With PBEsol, we obtain for the band of the O-H stretch of weakly hydrogen-bonded OH bonded to Si (one mode per cell) at the reacting site before the step O-SiMe3* + ZnEt2 → O-ZnEt* + SiMe3Et (earlier: SiMe3(NMe2) binds at O-H and loses NMe2 as HNMe2) on Q³ α-cristobalite SiO2(101) surface (4.9 SiOH nm⁻²) (cell covering 1.6 square nanometres) a bond length averaged over the stretching bonds of 0.978 angstrom.